Task: estimate the r²SCAN result for a Zn atom (bonded to 4 O; 2.19 Å from the defect) at an O vacancy holding one H (charge +1; as H on metal; the missing O was bonded to 4 Zn; nearest metals Zn at 1.9 Å, Zn at 1.9 Å, Zn at 1.9 Å, Zn at 2.2 Å and Ga at 3.4 Å) in amorphous In-Ga-Zn oxide (In:Ga:Zn = 5:1:6) (remark: not checked against measurements; a learned potential made the glass; without the cell's charged background, about 0.2 eV higher per unit of positive charge; with the core hole its sign may differ).
Answer: initial-state Zn 1s binding-energy shift (relative to its element's mean in the defect-free film) 0.20 eV and initial-state Zn 1s binding-energy shift (relative to the same atom without the defect) 0.51 eV

Q: What does r²SCAN give for a Zn atom (bonded to 4 O; 3.42 Å from the defect) at an O vacancy (charge 0; the missing O was bonded to 4 Zn; nearest metals Zn at 1.4 Å, Zn at 1.6 Å, Zn at 1.7 Å, Zn at 2.3 Å and Zn at 3.1 Å) in amorphous In-Zn oxide (In:Zn = 1:2) (remark: not checked against measurements; a learned potential made the glass; with the core hole its sign may differ)?
A: The initial-state Zn 1s binding-energy shift (relative to its element's mean in the defect-free film) is -0.19 eV and the initial-state Zn 1s binding-energy shift (relative to the same atom without the defect) is 0.09 eV.

Q: What does r²SCAN give for a Zn atom (bonded to 5 O; 3.82 Å from the defect) at an O vacancy holding one H (charge +1; as H on metal; the missing O was bonded to 1 Ga and 3 Zn; nearest metals Ga at 1.8 Å, Zn at 2.3 Å, Zn at 2.4 Å, Zn at 2.5 Å and Zn at 3.6 Å) in gallium zinc oxide (amorphous, 1 Ga per 2 Zn) (remark: not checked against measurements; a learned potential made the glass; without the cell's charged background, about 0.2 eV higher per unit of positive charge; with the core hole its sign may differ)?
A: The initial-state Zn 1s binding-energy shift (relative to its element's mean in the defect-free film) is 0.03 eV and the initial-state Zn 1s binding-energy shift (relative to the same atom without the defect) is 0.11 eV.

Task: estimate the r²SCAN result for a Zn atom (with a share of the trapped electrons; neighbours O at 2.02, 2.05 and 2.19 Å; nearest metal Zn at 2.45 Å; 3.25 Å from the defect) at an O vacancy holding one H (charge -1; as H on metal; the missing O was bonded to 2 Ga and 1 Zn; nearest metals Ga at 1.6 Å, Zn at 2.0 Å, Ga at 2.9 Å, Zn at 3.0 Å and Zn at 3.3 Å) in gallium zinc oxide (amorphous, 1 Ga per 5 Zn) (remark: not checked against measurements; a learned potential made the glass; metals trap two of the electrons, and in HSE06 such forms are almost never as stable as charge +1; without the cell's charged background, about 0.2 eV higher per unit of positive charge; with the core hole its sign may differ).
Answer: initial-state Zn 1s binding-energy shift (relative to its element's mean in the defect-free film) 0.56 eV and initial-state Zn 1s binding-energy shift (relative to the same atom without the defect) 0.43 eV

Task: estimate the r²SCAN result for a Zn atom (bonded to 4 O; 3.51 Å from the defect) at an O vacancy (charge 0; the missing O was bonded to 2 Ga and 1 Zn; nearest metals Ga at 1.2 Å, Ga at 1.7 Å, Zn at 2.7 Å, Ga at 3.1 Å and Zn at 3.3 Å) in gallium zinc oxide (amorphous, 1 Ga per 1 Zn) (remark: not checked against measurements; a learned potential made the glass; with the core hole its sign may differ).
Answer: initial-state Zn 1s binding-energy shift (relative to its element's mean in the defect-free film) 0.06 eV and initial-state Zn 1s binding-energy shift (relative to the same atom without the defect) 0.05 eV

Task: estimate the r²SCAN result for a Zn atom (bonded to 4 O; 2.98 Å from the defect) at an O vacancy holding two H (charge +2; as one H on metal and a hydroxyl; the missing O was bonded to 1 In, 1 Ga and 2 Zn; nearest metals Zn at 2.0 Å, Zn at 2.0 Å, In at 2.2 Å, Ga at 2.4 Å and Zn at 3.4 Å) in amorphous multicomponent oxide with In, Ga and Zn cations in a mole ratio of 1:1:2 (remark: not checked against measurements; a learned potential made the glass; without the cell's charged background, about 0.2 eV higher per unit of positive charge; with the core hole its sign may differ).
Answer: initial-state Zn 1s binding-energy shift (relative to its element's mean in the defect-free film) -0.06 eV and initial-state Zn 1s binding-energy shift (relative to the same atom without the defect) 0.14 eV

Q: What does r²SCAN give for a Zn atom (bonded to 4 O; 3.82 Å from the defect) at an O vacancy (charge 0; the missing O was bonded to 4 Zn; nearest metals Zn at 1.6 Å, Zn at 1.8 Å, Zn at 1.8 Å, Zn at 2.2 Å and Zn at 2.7 Å) in indium zinc oxide (amorphous, 1 In per 5 Zn) (remark: not checked against measurements; a learned potential made the glass; it may ionize in a larger cell; with the core hole its sign may differ)?
A: The initial-state Zn 1s binding-energy shift (relative to its element's mean in the defect-free film) is -0.17 eV and the initial-state Zn 1s binding-energy shift (relative to the same atom without the defect) is -0.06 eV.

Task: estimate the r²SCAN result for a Zn atom (bonded to 5 O; to 4 O without the defect; 2.66 Å from the defect) at interstitial H (charge -1; as a hydroxyl; nearest metals Zn at 2.5 Å, Zn at 2.7 Å, In at 2.7 Å, In at 3.0 Å and In at 3.0 Å) in indium zinc oxide (amorphous, 2 In per 1 Zn) (remark: not checked against measurements; a learned potential made the glass; the structure isn't a minimum in HSE06; it may ionize in a larger cell; metals trap two of the electrons, and in HSE06 such forms are almost never as stable as charge +1; includes a lasting rearrangement of the glass; without the cell's charged background, about 0.2 eV higher per unit of positive charge; with the core hole its sign may differ).
Answer: initial-state Zn 1s binding-energy shift (relative to its element's mean in the defect-free film) -0.14 eV and initial-state Zn 1s binding-energy shift (relative to the same atom without the defect) -0.19 eV

Task: estimate the r²SCAN result for a Zn atom (bonded to 4 O; 3.67 Å from the defect) at an O vacancy holding two H (charge 0; as two H on metals; the missing O was bonded to 1 In and 2 Ga; nearest metals In at 1.9 Å, Ga at 2.0 Å, Ga at 2.5 Å, Ga at 3.2 Å and Ga at 3.6 Å) in amorphous multicomponent oxide with In, Ga and Zn cations in a mole ratio of 2:3:1 (remark: not checked against measurements; a learned potential made the glass; includes a lasting rearrangement of the glass; with the core hole its sign may differ).
Answer: initial-state Zn 1s binding-energy shift (relative to its element's mean in the defect-free film) -0.15 eV and initial-state Zn 1s binding-energy shift (relative to the same atom without the defect) -0.08 eV

Q: What does r²SCAN give for a Zn atom (bonded to 4 O; 3.39 Å from the defect) at an O vacancy (charge +2; the missing O was bonded to 1 In and 2 Zn; nearest metals Zn at 2.0 Å, Zn at 2.1 Å, In at 2.2 Å, Zn at 3.4 Å and Zn at 3.6 Å) in indium zinc oxide (amorphous, 1 In per 1 Zn) (remark: not checked against measurements; a learned potential made the glass; without the cell's charged background, about 0.2 eV higher per unit of positive charge; with the core hole its sign may differ)?
A: The initial-state Zn 1s binding-energy shift (relative to its element's mean in the defect-free film) is 0.11 eV and the initial-state Zn 1s binding-energy shift (relative to the same atom without the defect) is 0.08 eV.

Task: estimate the r²SCAN result for a Zn atom (bonded to 4 O; 3.19 Å from the defect) at an O vacancy (charge 0; the missing O was bonded to 1 In, 1 Ga and 1 Zn; nearest metals In at 2.3 Å, Zn at 2.3 Å, Ga at 2.6 Å, Ga at 2.6 Å and Zn at 3.2 Å) in amorphous multicomponent oxide with In, Ga and Zn cations in a mole ratio of 1:4:1 (remark: not checked against measurements; a learned potential made the glass; it may ionize in a larger cell; includes a lasting rearrangement of the glass; with the core hole its sign may differ).
Answer: initial-state Zn 1s binding-energy shift (relative to its element's mean in the defect-free film) -0.20 eV and initial-state Zn 1s binding-energy shift (relative to the same atom without the defect) -0.24 eV

Q: What does r²SCAN give for a Zn atom (bonded to 4 O; 3.82 Å from the defect) at interstitial H (charge +1; as a hydroxyl; nearest metals Zn at 2.3 Å, Ga at 2.4 Å, Zn at 2.5 Å, Ga at 2.7 Å and Ga at 3.2 Å) in gallium zinc oxide (amorphous, 2 Ga per 1 Zn) (remark: not checked against measurements; a learned potential made the glass; includes a lasting rearrangement of the glass; without the cell's charged background, about 0.2 eV higher per unit of positive charge; with the core hole its sign may differ)?
A: The initial-state Zn 1s binding-energy shift (relative to its element's mean in the defect-free film) is 0.50 eV and the initial-state Zn 1s binding-energy shift (relative to the same atom without the defect) is 0.11 eV.

Q: What does r²SCAN give for a Zn atom (bonded to 3 O; to 4 O without the defect; 1.89 Å from the defect) at an O vacancy (charge 0; the missing O was bonded to 2 Ga and 1 Zn; nearest metals Ga at 1.5 Å, Ga at 1.6 Å, Zn at 1.9 Å, Ga at 3.5 Å and Zn at 3.5 Å) in amorphous multicomponent oxide with In, Ga and Zn cations in a mole ratio of 1:3:2 (remark: not checked against measurements; a learned potential made the glass; with the core hole its sign may differ)?
A: The initial-state Zn 1s binding-energy shift (relative to its element's mean in the defect-free film) is 1.07 eV and the initial-state Zn 1s binding-energy shift (relative to the same atom without the defect) is 0.82 eV.

Task: estimate the r²SCAN result for a Zn atom (bonded to 4 O; 3.44 Å from the defect) at interstitial H (charge -1; as a hydroxyl; nearest metals Zn at 2.5 Å, In at 2.6 Å, Zn at 2.9 Å, In at 2.9 Å and Zn at 3.4 Å) in amorphous multicomponent oxide with In, Ga and Zn cations in a mole ratio of 1:1:4 (remark: not checked against measurements; a learned potential made the glass; metals trap two of the electrons, and in HSE06 such forms are almost never as stable as charge +1; includes a lasting rearrangement of the glass; without the cell's charged background, about 0.2 eV higher per unit of positive charge; with the core hole its sign may differ).
Answer: initial-state Zn 1s binding-energy shift (relative to its element's mean in the defect-free film) -0.48 eV and initial-state Zn 1s binding-energy shift (relative to the same atom without the defect) -0.12 eV

Task: estimate the r²SCAN result for a Zn atom (bonded to 4 O; 3.12 Å from the defect) at two interstitial H from a split H2 (charge 0; as one H on metal and a hydroxyl; the metals nearest to either H are Zn at 1.6 Å, Zn at 2.3 Å, Zn at 2.4 Å, Zn at 2.4 Å and Zn at 2.6 Å) in indium zinc oxide (amorphous, 1 In per 3 Zn) (remark: not checked against measurements; a learned potential made the glass; with the core hole its sign may differ).
Answer: initial-state Zn 1s binding-energy shift (relative to its element's mean in the defect-free film) -0.24 eV and initial-state Zn 1s binding-energy shift (relative to the same atom without the defect) -0.20 eV

Q: What does r²SCAN give for a Zn atom (neighbours O at 1.87, 1.94 and 2.01 Å; H at 1.62 Å; nearest metal Zn at 2.70 Å; 1.62 Å from the defect) at an O vacancy holding two H (charge 0; as two H on metals; the missing O was bonded to 2 In and 1 Zn; nearest metals Zn at 2.0 Å, In at 2.1 Å, Zn at 2.9 Å, In at 3.1 Å and Zn at 3.4 Å) in amorphous In-Ga-Zn oxide (In:Ga:Zn = 2:1:2) (remark: not checked against measurements; a learned potential made the glass; includes a lasting rearrangement of the glass; with the core hole its sign may differ)?
A: The initial-state Zn 1s binding-energy shift (relative to its element's mean in the defect-free film) is 0.33 eV and the initial-state Zn 1s binding-energy shift (relative to the same atom without the defect) is 0.31 eV.